First-principles data

With r2SCAN+rVV10, we obtain for ScSi(010)/CdTe(110) a shortest distance across of 2.86 Å and an interface dipole of -2.05 eV. With r2SCAN with HSE06 band edges, we obtain for Y2In/Ge(001) (remark: this method failed its lab check) an electron barrier of 0.24 eV and a hole barrier of 0.41 eV.